Computed values

Q: What does PBE+D3(BJ) give for a freestanding sheet of rhombohedral TaAsCl [R3m] (1 layer)?
A: The formation energy is -0.42 eV atom⁻¹.

Q: What does PW91 give for trigonal YGe2SbTe5 [P3m1] (remark: doubtful: it includes the strain energy of another functional's geometry)?
A: The formation energy is -0.46 eV atom⁻¹.